crystal	symmetry	theory	bulk modulus [GPa]
TiHfZnMgN$_4$	P2/m, No. 10	N12	213
Hg$_2$MgTe$_3$	Cmc2$_1$, No. 36	CAM-B3LYP	41
B$_2$CTe	I-42d, No. 122	PBEsol	174
Hf2Zr4Ga3N3	P1	PET-OMAD-S (machine-learned potential)	141